DFT results

Task: estimate the r2SCAN result for the (H(i) + H(i)) complex in 2H-WSe2 (2H polytype, at the measured lattice, charge 0, Ci but nearly C2h symmetry, local vibrational mode: the 5th highest of 5, a hindered rotation of H2, far from harmonic).
Answer: harmonic vibrational frequency 416 cm^-1

Q: What does optB88-vdW//rev-vdW-DF2 give for Cl loss from adsorbed MoCl5 to give MoCl4* and Cl* on β-Mo2N(001) with Mo/N termination (remark: the same calculation in rev-vdW-DF2 missed its lab check; it probably has a faster way to split)?
A: The activation energy from the adsorbed reactant is 0.30 eV and the transition-state energy referenced to the vapor-phase reactant is -6.43 eV.

Task: estimate the PBEsol result for polar orthorhombic ZrO2 (space group 29) with cation-site Mg at 3.12% and compensating O vacancies on 1.56% of the O sublattice (ε = +3% (biaxial), (001) film, Zr31MgO63 SQS supercell, uniform P reversal along the tetragonal-mediated path) (remark: not checked against measurements; the tetragonal structure is no minimum here, so the path may pass by others).
Answer: E_reversed − E_initial (dopants fixed in place) 6.9 meV per formula unit and ½ΔP on switching, c-axis component 37.8 μC/cm²

Q: What does r2SCAN ΔSCF on HSE06 geometries give for an N atom (bonded to 4 Ga at 1.89 to 2.17 Å; 1.9 Å from the defect's centre; 1.2 Å into the GaN from the interface at the Ga face (0001) of GaN) at a Ga dangling bond (backed by three N) (charge +1; 1.1 Å into the GaN from the interface at the Ga face (0001) of GaN) in a stack of SiO2 on the polar planes of GaN (remark: atoms' shifts narrowly missed their lab check; one small model of the interface)?
A: The ΔBE(N 1s) vs. the interior average of defect-free GaN is 1.06 eV.

Task: estimate the LAK on r2SCAN geometries result for an O atom (bonded to 2 Ga and 1 Zn at 1.86 to 1.98 Å) in a-InGaZnO4 cooled at a rate of 3 × 10¹² K/s (no defects, quench #4) (remark: such values missed their lab check; a learned potential made the glass).
Answer: ¹⁷O C_Q 4.76 MHz

Task: estimate the r2SCAN+rVV10 result for SiH3Cl on am-Al2O3 with a surface OH concentration of 7.2×10¹⁴ cm⁻² (molecularly adsorbed at 0.90 per nm²) (remark: one small patch, and a learned potential made the glass; the surface is metastable, as it has a lower form; a bond of the surface opens).
Answer: slab deformation energy 0.47 eV, adsorbate strain energy (distortion/interaction analysis) 1.11 eV, E_int between the deformed adsorbate and surface -2.64 eV, nonlocal dispersion component of E_ads -0.29 eV, ZPE change on adsorption 0.07 eV and highest-frequency harmonic mode of the adsorbate 2264 cm^-1

Task: estimate the r2SCAN result for wurtzite AlN alloyed with Be and Ti at 25% and 25% of the cation sites, respectively (no applied stress, one SQS realization with cell contents Al24Be12Ti12N48, uniformly poled (one domain)) (remark: the same calculation in r2SCAN+rVV10 missed its lab check; linear only in small strains).
Answer: 33 component of the piezoelectric strain tensor d 18.2 pm/V, 31 component of the piezoelectric strain tensor d -5.2 pm/V, 15 component of the piezoelectric strain tensor d 0.4 pm/V and d33,f piezo coefficient of a clamped thin film (c-axis direction) 11.91 pm/V

Task: estimate the PBEsol result for hexagonal SiC (P6_3mc) (4H phase, sheared along [1-100] on (0001), remaining stresses zero) (remark: not checked against measurements; the crystal gives way abruptly).
Answer: engineering shear strain γ at the ideal shear strength 28 %

Q: What does LDA give for Ba-alloyed SrTiO3 perovskite with 1 Ba on the Sr sublattice per 4 formula units ((001) film at -1% biaxial strain, space group Cmm2, pseudocubic axes a ≤ b, single domain at 0 K and fixed strain) (remark: the same calculation in r2SCAN+rVV10 missed its lab check; for one orientation of the dopants; seems to include a switch that may be irreversible; the cell is polar, so this may be a frozen ferroelectric's response; omits the quantum motion that keeps real SrTiO3 non-polar)?
A: The out-of-plane εr between E = −1 and +1 MV/cm is 309, the induced polarization along the film normal at E = 1 MV/cm (stiffer bias polarity) is 7.45 μC/cm² and the volumetric energy storage density (ESD) at 1 MV/cm across the film thickness in the stiffer bias polarity is 3.48 J/cm³.

Q: What does B2GP-PLYP-D3(BJ)//ωB97X-D3(BJ) give for the dissociation of gaseous NbO(NH2)3 into NbO(NH2)2 and NH2 (remark: not checked against measurements; a structure keeps a stray imaginary mode)?
A: The 0 K bond dissociation energy is 4.05 eV.

Q: What does ωB97M-V//ωB97X-D3(BJ) give for gaseous RuHF3⁻ (quartet, anion of: trifluorohydridoruthenium)?
A: The electronic energy of the S = 1/2 state relative to the S = 3/2 state is 0.31 eV.

Task: estimate the r2SCAN+rVV10//rev-vdW-DF2 result for ε-ZrH2 (I4/mmm) (remark: not checked against measurements).
Answer: harmonic-phonon reaction enthalpy for formation from solid Zr and H2 gas (298 K, 1 bar) -0.635 eV atom⁻¹

Task: estimate the r2SCAN result for a Si vacancy (V_Si) near the interface of SiO2 with the polar basal faces of 4H-SiC (interface 2: SiO2 on C-face 4H-SiC(000-1), depth in SiC: 6.4 Å, nearest neighbors of site: 4 C) (remark: one site in one model; a metastable level in HSE06; the defect moves or rebonds away from this site; a broken-symmetry spin state; the same calculation in HSE06 missed its lab check).
Answer: (+1/0) charge transition level above the VBM of 4H-SiC 1.72 eV and (0/-1) charge transition level above the VBM of 4H-SiC 1.17 eV

Task: estimate the RPBE//rev-vdW-DF2 result for Ir(CH2CHCH2)(CH2CHCH) adsorbed on Al/Ir-terminated IrAl(110) (remark: the same calculation in rev-vdW-DF2 missed its lab check).
Answer: formation energy (reference species: Ir(s), CH4(g), H2(g)) 6.85 eV

Q: What does r2SCAN+rVV10 give for the reaction HBr(g) → Br(surface) + 1/2 H2(g) on initially bare Ru(0001), after adsorbing 5.3 Br per nm² (0.76 nm² cell) (remark: this method missed its lab check)?
A: The mean ΔE_rxn from zero up to this coverage is -2.28 eV.

Task: estimate the r2SCAN result for fcc Rh(100) with one adsorbed F atom per cell (116 Å² surface cell) (remark: not checked against measurements).
Answer: k∥-conserving fraction of electron reflection 0.85 and fraction of electrons undergoing interband reflection 0.27